First-principles data

amorphous In-Ga-Zn oxide (In:Ga:Zn = 1:2:1), O atom (bonded to 2 In, 1 Ga and 1 Zn at 1.81 to 2.34 Å), defect-free, quenched sample 2 by r2SCAN with semicore states (remark: such values missed their lab check; a learned potential made the glass) -> quadrupole coupling C_Q of ¹⁷O -3.19 MHz
amorphous InGaZnO4 (cooled at 270 K/ps), O atom (bonded to 1 In, 1 Ga and 1 Zn; 3.65 Å from the defect) at an O vacancy holding two H (charge 0; as two H on metals; the missing O was bonded to 2 In, 1 Ga and 1 Zn; nearest metals Ga at 1.8 Å, In at 2.2 Å, In at 2.3 Å, Zn at 2.3 Å and In at 3.6 Å) by LAK on r2SCAN geometries (remark: such values missed their lab check; a learned potential made the glass) -> quadrupole coupling C_Q of ¹⁷O 3.57 MHz
amorphous In-Ga-Zn-O (In:Ga:Zn = 3:2:1), O atom (bonded to 1 In, 1 Ga and 1 Zn at 1.86 to 2.13 Å), pristine, quenched model 2 by r2SCAN with semicore states (remark: such values missed their lab check; a learned potential made the glass) -> quadrupole coupling C_Q of ¹⁷O 3.35 MHz
non-crystalline In-Zn oxide of metal composition In:Zn = 1:1, O atom (bonded to 3 In at 2.05 to 2.08 Å), pristine, quenched model 2 by HSE06 on r2SCAN geometries (remark: such values missed their lab check; a learned potential made the glass) -> quadrupole coupling C_Q of ¹⁷O 5.05 MHz
non-crystalline Ga-Zn oxide of metal composition Ga:Zn = 5:1, O atom (bonded to 2 Ga and 2 Zn at 1.87 to 2.26 Å), pristine, quenched model 1 by LAK on r2SCAN geometries (remark: such values missed their lab check; a learned potential made the glass) -> quadrupole coupling C_Q of ¹⁷O 3.26 MHz
non-crystalline In-Zn oxide of metal composition In:Zn = 5:1, O atom (bonded to 3 In and 1 Zn; to 4 In and 1 Zn without the defect; 3.34 Å from the defect) at an O vacancy (charge +2; the missing O was bonded to 4 In; nearest metals In at 2.1 Å, In at 2.2 Å, In at 2.4 Å, In at 2.8 Å and In at 3.6 Å) by HSE06 on r2SCAN geometries (remark: such values missed their lab check; a learned potential made the glass) -> quadrupole coupling C_Q of ¹⁷O -1.37 MHz
amorphous Ga2O3, O atom (bonded to 3 Ga at 1.83 to 1.96 Å), defect-free, quenched sample 3 by r2SCAN with semicore states (remark: such values missed their lab check; a learned potential made the glass) -> quadrupole coupling C_Q of ¹⁷O 5.72 MHz
non-crystalline In-Ga oxide of metal composition In:Ga = 1:5, O atom (bonded to 3 Ga at 1.88 to 1.95 Å) (the lower in coupling of 2 such), pristine, quenched model 2 by r2SCAN with semicore states (remark: such values missed their lab check; a learned potential made the glass) -> quadrupole coupling C_Q of ¹⁷O 4.28 MHz
amorphous In-Ga-Zn-O (In:Ga:Zn = 5:1:6), O atom (bonded to 4 Zn at 1.91 to 2.11 Å), pristine, quenched model 4 by r2SCAN with semicore states (remark: such values missed their lab check; a learned potential made the glass) -> quadrupole coupling C_Q of ¹⁷O -1.98 MHz
amorphous In-Ga-Zn-O (In:Ga:Zn = 5:1:3), O atom (bonded to 4 In; 2.85 Å from the defect) at an O vacancy (charge +2; the missing O was bonded to 2 In and 1 Zn; nearest metals Zn at 2.0 Å, In at 2.4 Å, In at 2.5 Å, In at 3.4 Å and In at 3.5 Å) by HSE06 on r2SCAN geometries (remark: such values missed their lab check; a learned potential made the glass) -> quadrupole coupling C_Q of ¹⁷O -2.95 MHz
amorphous In-Ga-Zn oxide (In:Ga:Zn = 1:4:1), O atom (bonded to 3 Ga; 3.88 Å from the defect) at an O vacancy (charge +2; the missing O was bonded to 1 In and 2 Ga; nearest metals Ga at 2.4 Å, In at 2.5 Å, Ga at 2.9 Å, Ga at 2.9 Å and Ga at 3.3 Å) by HSE06 on r2SCAN geometries (remark: such values missed their lab check; a learned potential made the glass) -> quadrupole coupling C_Q of ¹⁷O 5.28 MHz
amorphous Ga-Zn oxide (Ga:Zn = 1:1), O atom (bonded to 1 Ga and 3 Zn; 3.45 Å from the defect) at interstitial H (charge -1; as H on metal; nearest metals Zn at 1.7 Å, Zn at 1.9 Å, Ga at 2.4 Å, Ga at 3.2 Å and Zn at 3.3 Å) by DFT (r2SCAN) (remark: such values missed their lab check; a learned potential made the glass; usually not the lowest form at this charge) -> quadrupole coupling C_Q of ¹⁷O -2.86 MHz, field-gradient asymmetry η 0.33